At the r2SCAN level, O vacancy with added H near the amorphous Al2O3/amorphous InGaZnO4 interface (0.7 Å into the amorphous InGaZnO4 from interface 2) (remark: one site in one model; shallow levels aren't counted; the passivant doesn't stay bonded at the defect) shows an equilibrium charge state over the entire bandgap of amorphous InGaZnO4 of 3 e.

At the HSE06 level, an O-vacancy defect with both H and F introduced, close to the am-SiO2/am-InGaZnO4 interface in model 2 (6.6 Å into the amorphous InGaZnO4 from interface 1) (remark: one site in one model; shallow levels aren't counted) shows an equilibrium charge state over the entire bandgap of amorphous InGaZnO4 of 2 e.